Calculated properties

formula; space group; theory; average volume per atom [Å³/atom]
monoclinic Ag2Tl2Rb3CsTe4; Pm, monoclinic; r²SCAN; 39.1